Computed values

- baddeleyite-type HfO₂, fluorine at the oxygen position paired with an oxygen vacancy defect (F_{O}–Vac_{O}), minimum-energy configuration at every charge state: DFT (r2SCAN) (remark: the pair may not be bound; the supercell may bias an open shell's anisotropy; not checked against measurements) lowest of the three principal elastic dipole components, charge +2, Fermi level pinned to the VBM (positive = lattice dilation) -6.2 eV, intermediate principal component of the defect elastic dipole in charge state +2, Fermi energy at the valence-band maximum, positive for a defect that expands the host 0.8 eV, highest principal component of the elastic dipole tensor, P_max (charge state +2, Fermi level at the valence band maximum, positive for expansion of the host) 2.7 eV